Calculated properties

Crystal, Symmetry, System, Method, Remark, Result
anticotunnite Li₂O, -, -0.8% uniaxial deformation along [100], HSE06, -, largest O–ligand distance in the first coordination shell 2.053 Å; mean strain normal to the load axis 0.138 %
PtRb₂F₄Cl₂, No. 139, -, r2SCAN, -, calculated smallest direct gap 2.255 eV
SnPb5S2Te4, Cm, -, r2SCAN, without LO-TO splitting, ω_max(Γ) 195 cm-1
Ni₇Rh, No. 225, -, PBEsol+SOC, -, average DOS within approximately ±0.2 eV of the Fermi level 1.740 states/eV per atom; highest spin magnetic moment among all atomic sites 0.761 μ_B; maximum absolute local orbital moment 0.064 μ_B
Mg3HgS2Te2, P3m1, -, LAK, -, hole effective mass (harmonic mean over directions) 0.296 mₑ
PdTeO₃, No. 11, (001) in-plane biaxial strain of -0.5%, rVV10, without LO-TO splitting, ω_max(Γ) 616 cm-1
α-Ge₃N₄, -, -1.2% uniaxial deformation along [112̄0], PBEsol, -, strain energy 1.338 meV/atom; uniaxial stress σ (positive in tension) -2.789 GPa
IrCsTe₂, No. 166, +0.75% uniaxial deformation along [0001], r2SCAN, -, "lowest Γ-point phonon frequency excluding acoustic modes (imaginary reported as negative) 48.62 cm-1; orientationally averaged electronic relative permittivity εr,∞ 10.81; mean long-wavelength refractive index 3.288"
CdCaC₄N₄S₄, No. 5, -, PBEsol, -, static k value 6
Ag₂InAu₂Sb, No. 115, -, HISS, -, average volume per atom 23 Å³/atom
ZnRbSb, No. 194, cell parameters taken from KZnSb, RS-DDH+SOC, -, calculated smallest direct gap 1.121 eV
pyrochlore Ti₂Lu₂O₇, -, "under uniaxial strain of +1% in the [001] direction, other dimensions fixed", PBEsol, without LO-TO splitting, ω_max(Γ) 779 cm-1